Calculated properties

ωB97M-V//PBE0-D3(BJ) gives the gas-phase reaction InMe2(OiPr) + NH3 → InMe(NH2)(OiPr) + CH4 (remark: not checked against measurements) an enthalpy of reaction at 298 K of -30.1 kJ mol⁻¹, a Gibbs free energy of reaction at 298 K and 1 bar of -26 kJ mol⁻¹, a Gibbs free energy of reaction at 500 K and 1 bar of -24 kJ mol⁻¹ and a Gibbs free energy of reaction at 700 K and 1 bar of -22 kJ mol⁻¹. PBE0-D3(BJ) gives the gas-phase reaction Al(NiPr2)3 → Al(NHiPr)(NiPr2)2 + propene (remark: not checked against measurements) an enthalpy of reaction at 298 K of 42.8 kJ mol⁻¹ and a reaction entropy change at 298 K, 1 bar of 216 J/(mol K). ωB97M(2)//PBE0-D3(BJ) predicts that the gas-phase reaction MeCpH → cyclo[C(CH2)CHCHCHCH] + H2 (MeCpH: 1-methylcyclopentadiene) (remark: not checked against measurements) has an enthalpy of reaction at 298 K of 124.5 kJ mol⁻¹. ωB97M-V//PBE0-D3(BJ) predicts that the gas-phase reaction RuCpEt(CO)2 → RuCpH(CO)2 + C2H4 (remark: not checked against measurements) has an enthalpy of reaction at 298 K of 58.0 kJ mol⁻¹, a Gibbs free energy of reaction at 298 K and 1 bar of 12 kJ mol⁻¹, a Gibbs free energy of reaction at 500 K and 1 bar of -21 kJ mol⁻¹ and a Gibbs free energy of reaction at 700 K and 1 bar of -53 kJ mol⁻¹. ωB97M(2)//PBE0-D3(BJ) predicts that the gas-phase reaction Co(acac)3 → Co(acac)2 + acac (acac: acetylacetonate) (remark: not checked against measurements) has an enthalpy of reaction at 298 K of 255.8 kJ mol⁻¹. CCSD(T)//ωB97X-D3(BJ) predicts that the insertion reaction NbF<sub>5</sub> + SiF<sub>2</sub> → Nb(SiF<sub>3</sub>)F<sub>4</sub> in the gas phase (remark: the same calculation in ωB97M-V missed its lab check on transition metals' reaction enthalpies) has a ΔH<sub>rxn</sub> at 298 K of -113.2 kJ mol⁻¹. PBE0-D3(BJ)//ωB97X-D3(BJ) predicts that the gas-phase silylation MoH2Cp2 + SiH2Cl2 → MoH(SiHCl2)Cp2 + H2 (remark: not checked against measurements) has a ΔH<sub>rxn</sub> at 298 K of -72.0 kJ mol⁻¹. PW6B95-D3(BJ)//ωB97X-D3(BJ) gives the vapor-phase ligand metathesis of SiF<sub>4</sub> with Al(CH<sub>3</sub>)<sub>2</sub>Cl giving SiClF<sub>3</sub> and Al(CH<sub>3</sub>)<sub>2</sub>F (remark: not checked against measurements) a ΔH<sub>rxn</sub> at 298 K of 31.1 kJ mol⁻¹. ωB97M-V//PBE0-D3(BJ) predicts that the gas-phase reaction Ti(C6H6)2 → Ti(C6H6) + C6H6 (remark: not checked against measurements; unsure, as CCSD(T) disagrees; a ground state's spin is unsure) has an enthalpy of reaction at 298 K of 280.8 kJ mol⁻¹. r2SCAN-D4//PBE0-D3(BJ) predicts that the gas-phase reaction SiMe3(NiPr2) → SiMe3(NHiPr) + propene (remark: not checked against measurements) has an enthalpy of reaction at 298 K of 52.2 kJ mol⁻¹. ωB97M-V//PBE0-D3(BJ) predicts that the gas-phase reaction W((CH3)3CN)2(N(CH3)2)2 → WH((CH3)3CN)2(N(CH3)2) + CH3NCH2 (remark: not checked against measurements) has an enthalpy of reaction at 298 K of 151.6 kJ mol⁻¹. ωB97M(2)//PBE0-D3(BJ) predicts that the gas-phase reaction TiCl3(NEt2) → TiCl3(NHEt) + C2H4 (remark: not checked against measurements) has an enthalpy of reaction at 298 K of 93.9 kJ mol⁻¹.